Calculated properties

When the reaction MoCl5(g) + 5/2 chd(g) → Mo(s) + 5/2 C6H6(g) + 5 HCl(g) (chd: 1,3-cyclohexadiene) is calculated with rev-vdW-DF2 (remark: this method missed its lab check, putting depositions too far uphill), the electronic reaction energy is 0.20 eV, the reaction free energy with each gas at 1 bar (200 °C) is -2.65 eV, the reaction free energy with each gas at 1 bar (300 °C) is -3.14 eV and the reaction free energy with each gas at 1 bar (400 °C) is -3.64 eV.
We ran r2SCAN+rVV10//rev-vdW-DF2 on the reaction 1/3 [CuI]3(g) → Cu(s) + 1/2 I2(g) (remark: this method missed its lab check, putting depositions too far uphill) and found that its electronic reaction energy is 0.06 eV, its reaction free energy with each gas at 1 bar (200 °C) is 0.04 eV, its reaction free energy with each gas at 1 bar (300 °C) is 0.04 eV and its reaction free energy with each gas at 1 bar (400 °C) is 0.04 eV.
We ran rev-vdW-DF2 on the reaction 14 Al(CH3)2Cl(g) + TiI4(g) → Al3Ti(s) + 7 Al(CH3)Cl2(g) + 4 AlI(g) + 21 CH3(g) (remark: this method missed its lab check, putting depositions too far uphill) and found that its electronic reaction energy is 43.75 eV, its reaction free energy with each gas at 1 bar (200 °C) is 31.20 eV, its reaction free energy with each gas at 1 bar (300 °C) is 29.00 eV and its reaction free energy with each gas at 1 bar (400 °C) is 26.82 eV.
When the reaction Ru(MeCp)2(g) + 5/2 (CH3)3CNH2(g) → Ru(s) + 39/4 C2H4(g) + 5/2 HCN(g) is calculated with optB88-vdW//rev-vdW-DF2 (remark: this method missed its lab check, putting depositions too far uphill), the electronic reaction energy is 10.94 eV, the reaction free energy with each gas at 1 bar (200 °C) is 3.04 eV, the reaction free energy with each gas at 1 bar (300 °C) is 1.58 eV and the reaction free energy with each gas at 1 bar (400 °C) is 0.15 eV.
When the reaction Ru(acac)3(g) + SiH3CH3(g) → RuSi(s) + 2 CH2CCCCH2(g) + 6 CO(g) + 19/2 H2(g) (acac: acetylacetonate) is calculated with rev-vdW-DF2 (remark: this method missed its lab check, putting depositions too far uphill), the electronic reaction energy is 16.11 eV, the reaction free energy with each gas at 1 bar (200 °C) is 3.18 eV, the reaction free energy with each gas at 1 bar (300 °C) is 0.98 eV and the reaction free energy with each gas at 1 bar (400 °C) is -1.24 eV.
We ran rev-vdW-DF2 on the reaction Co(Me-amd)2(g) + Al(CH3)3(g) → CoAl(s) + 2 CH3CN(g) + 5/2 C2H4(g) + 2 HCN(g) + 9/2 H2(g) (Me-amd: N,N'-dimethylacetamidinate) (remark: this method missed its lab check, putting depositions too far uphill) and found that its electronic reaction energy is 5.25 eV, its reaction free energy with each gas at 1 bar (200 °C) is -1.47 eV, its reaction free energy with each gas at 1 bar (300 °C) is -2.62 eV and its reaction free energy with each gas at 1 bar (400 °C) is -3.77 eV.
When the reaction MoCl4(g) + Si3H8(g) → MoSi2(s) + SiCl4(g) + 4 H2(g) is calculated with optB88-vdW//rev-vdW-DF2 (remark: this method missed its lab check, putting depositions too far uphill), the electronic reaction energy is -4.03 eV, the reaction free energy with each gas at 1 bar (200 °C) is -5.21 eV, the reaction free energy with each gas at 1 bar (300 °C) is -5.43 eV and the reaction free energy with each gas at 1 bar (400 °C) is -5.65 eV.
When NiSi2(s) formation via Ni(PF3)4(g) + 2 SiH2I2(g) → NiSi2(s) + 4 PF3(g) + 4 HI(g) is calculated with rev-vdW-DF2 (remark: this method missed its lab check, putting depositions too far uphill), the electronic reaction energy is 3.14 eV, the reaction free energy with each gas at 1 bar (200 °C) is -0.60 eV, the reaction free energy with each gas at 1 bar (300 °C) is -1.29 eV and the reaction free energy with each gas at 1 bar (400 °C) is -1.97 eV.
When the reaction RhF6(g) + 3 [AlH(CH3)2]2(g) → Rh(s) + 1/2 Al(CH3)3(g) + 5 Al(CH3)2F(g) + 1/2 Al(CH3)F2(g) + 3 H2(g) is calculated with RPBE//rev-vdW-DF2 (remark: this method missed its lab check, putting depositions too far uphill), the electronic reaction energy is -13.86 eV, the reaction free energy with each gas at 1 bar (200 °C) is -17.85 eV, the reaction free energy with each gas at 1 bar (300 °C) is -18.62 eV and the reaction free energy with each gas at 1 bar (400 °C) is -19.40 eV.
We ran r2SCAN+rVV10//rev-vdW-DF2 on the reaction Ir(EtCp)(chd)(g) + 29/2 O2(g) → Ir(s) + 13 CO2(g) + 11/2 H2(g) + 3 H2O(g) (chd: 1,3-cyclohexadiene) (remark: this method missed its lab check, putting depositions too far uphill) and found that its electronic reaction energy is -57.71 eV, its reaction free energy with each gas at 1 bar (200 °C) is -61.68 eV, its reaction free energy with each gas at 1 bar (300 °C) is -62.38 eV and its reaction free energy with each gas at 1 bar (400 °C) is -63.10 eV.
We ran RPBE//rev-vdW-DF2 on the reaction 2 NiAl(s) + Al(CH3CH(CH2)CH3)3(g) → Ni2Al3(s) + 21/4 C(s) + 27/4 CH4(g) (remark: this method missed its lab check, putting depositions too far uphill) and found that its electronic reaction energy is -3.36 eV, its reaction free energy with each gas at 1 bar (200 °C) is -7.17 eV, its reaction free energy with each gas at 1 bar (300 °C) is -7.88 eV and its reaction free energy with each gas at 1 bar (400 °C) is -8.56 eV.
We ran rev-vdW-DF2 on the reaction 15 CuAl2(s) + Al(CH3CH(CH2)CH3)3(g) → 4 Al4C3(s) + 15 CuAl(s) + 27/2 H2(g) (remark: this method missed its lab check, putting depositions too far uphill) and found that its electronic reaction energy is -0.11 eV, its reaction free energy with each gas at 1 bar (200 °C) is -8.96 eV, its reaction free energy with each gas at 1 bar (300 °C) is -10.18 eV and its reaction free energy with each gas at 1 bar (400 °C) is -11.41 eV.